DFT results

Q: What does vdW-DF-cx give for beta-ZrMo₂O₈ (+2% uniaxial deformation along [100], cell otherwise fixed)?
A: The calculated direct gap E_g,dir is 2.904 eV.